First-principles data

Crystal, Symmetry, Method, Shear modulus G [GPa], E-modulus [GPa]
tetragonal BaPdC2, "P41, #76", r²SCAN+rVV10, 45, 114